[r2SCAN] hexagonal ScIr₆Si₄ [P6̄m2]: absorption of a small sphere in water (400 to 700 nm) = 12 μm²/μm³, absorption of a small sphere in water (700 to 1350 nm) = 4.4 μm²/μm³
[r2SCAN+U+rVV10] rhombohedral NaAgMn₂Br₆ [R3]: electron mass (in the ab plane) = 0.30 m_e, electron mass (along c) = 0.32 m_e
[r2SCAN+U] Zn4CoO5 [P3m1]: gap slope with pressure = 4.5 meV/GPa, calculated gap slope with log volume = -0.67 eV, calculated least direct gap slope with log volume = -0.80 eV, log moment slope with log volume = 0.12, hydrostatic bulk modulus = 149 GPa
[r2SCAN] hexagonal niobium diboride: resistivity times mean free path along worst axis = 6.15 ×10⁻¹⁶ Ω m²
[r2SCAN] Li3PaV2S6 [C2/m]: volume = 17.6 Å³/atom
[r2SCAN+rVV10] Pd2VSe6 [C2/m]: volume = 20.5 Å³/atom
[r2SCAN] tetragonal HfTiCu₃ [P4/nmm]: calculated band gap with spin-orbit coupling = 0.00 eV
[r2SCAN] Y4NiSeS2 [P2/m]: permittivity at 633 nm (ε1) = 2.4, permittivity at 633 nm (ε2) = 7.9
[r2SCAN] monoclinic Sc₈RhAu₂ [C2/m]: states at the Fermi level per eV per atom of its element (Sc 3d) = 0.41, states at the Fermi level per eV per atom of its element (Rh 4d) = 0.13, states at the Fermi level per eV per atom of its element (Au 5d) = 0.042
[r2SCAN] tetragonal ScIr₄B₄ [P4₂/nmc], 193Ir Mössbauer spectrum: isomer shift against Ir metal (Ir) = -0.23 mm/s
[r2SCAN] cubic InCr₂S₄ [Fd3̄m]: mean Bader charge (In) = 1.25 e, mean Bader charge (Cr) = 1.36 e, mean Bader charge (S) = -0.99 e
[r2SCAN] monoclinic SrGa₂Al₃ [C2/m]: volume = 20.7 Å³/atom
[r2SCAN] orthorhombic MgRhGa₂ [Cmcm]: mean Bader charge (Mg) = 1.59 e, mean Bader charge (Rh) = -1.41 e, mean Bader charge (Ga) = -0.09 e
[r2SCAN+U] Sr2Co2O5 [Ima2]: resistivity times mean free path along worst axis = 413 ×10⁻¹⁶ Ω m², spin polarisation of current = -83 %
[r2SCAN] pyrite-type palladium disulfide [Pa3̄]: unscreened plasma energy of free electrons = 4.74 eV, lowest plasmon = 1.84 eV, width of clear window above plasmon = 0.00 eV, sunlight absorbed by an opaque piece = 45 %, daylight through a 10 nm film = 52 %, mean interband ε2 from 800 to 2500 nm = 16
[r2SCAN] monoclinic NiHfON [P2₁/m]: electrons per atom (filled shells, Ni 3d) = 8.7, band centre from the Fermi level (filled shells, Ni 3d) = -2.02 eV, electrons per atom (filled shells, Hf 5d) = 1.9, band centre from the Fermi level (filled shells, Hf 5d) = -4.92 eV, electrons per atom (filled shells, O 2p) = 4.8, band centre from the Fermi level (filled shells, O 2p) = -5.30 eV
[r2SCAN] Y3Pt12Sb [P4/mmm]: states at Fermi level with spin-orbit coupling = 0.54 per eV per atom
[r2SCAN] Sr2Ti4O9F2 [C2/m]: hole mass (at 5° from c) = 2.2 m_e, hole mass (along b) = 6.3 m_e, hole mass (at 5° from the normal to the bc plane) = 7.2 m_e
[r2SCAN+rVV10] orthorhombic La₃InSe₂ [Immm]: interband ε2 (3 eV) = 5.0, interband ε2 (5 eV) = 5.3
[r2SCAN+rVV10] monoclinic Pb₂ThF₈ [C2/m]: electrons per atom (filled shells, Th 5f) = 0.6, band centre from the valence band top (filled shells, Th 5f) = -2.78 eV, electrons per atom (filled shells, F 2p) = 5.5, band centre from the valence band top (filled shells, F 2p) = -2.59 eV
[r2SCAN shifted to the HSE06 gap] tetragonal Mg₃UN₄ [I4/mmm]: onset of direct absorption at 1 per μm = 3.55 eV, calculated onset above band gap = 0.88 eV, onset of direct absorption at 10 per μm = 3.63 eV, direct absorption at 589 nm = 0.00 per μm, efficiency of an ideal solar cell 0.5 μm thick by direct absorption = 1.4 %
[r2SCAN] tetragonal Ni₂Pt₆Zn [P4₂/mnm]: quadrupole coupling size (Zn) = 6.86 MHz, highest NQR line (Zn) = 2.02 MHz
[r2SCAN] tetragonal Sc₅Cu₄Au [P4/mmm]: elastic constant (C11) = 146 GPa, elastic constant (C12) = 74.1 GPa, elastic constant (C13) = 78.0 GPa, elastic constant (C33) = 145 GPa, elastic constant (C44) = 53.3 GPa, elastic constant (C66) = 52.3 GPa
[r2SCAN + SOC] orthorhombic Zn₂PtO₄ [Imma]: valence spin splitting = 0.00 meV, valence spin splitting coefficient α = 0.00 eV Å, conduction spin splitting = 0.00 meV, conduction spin splitting coefficient α = 0.00 eV Å